We ran transition-state theory on r²SCAN+rVV10 on the reaction [C5H13O2Si]* + Ru(tmm)(CO)3 → [C5H13O2Si]Ru(tmm)(CO)2* + CO (Ru(tmm)(CO)3 = tricarbonyl(trimethylenemethane)ruthenium) at a full inhibitor layer of trimethoxy(propyl)silane (bound by Si(nPr)(OMe)3 + H* → SiC5H13O2* + CH4O; 2.8 per nm²) on amorphous SiO$_2$ surface with an OH density of 4.1 nm⁻² (at a gas pressure of 10 Pa, in a 1.45 nm² simulation cell) (remark: not checked against measurements; an unconfirmed saddle; one patch of a glass that a learned potential made; the separated products may be too high; the slab has a lower form; with estimated vibrations) and found that its lg(r$_{net}$ / s⁻¹) per site, competing pathways excluded, T = 150 °C is -17.3, its lg(r$_{net}$ / s⁻¹) per site, competing pathways excluded, T = 250 °C is -14.3 and its lg(r$_{net}$ / s⁻¹) per site, competing pathways excluded, T = 350 °C is -12.3.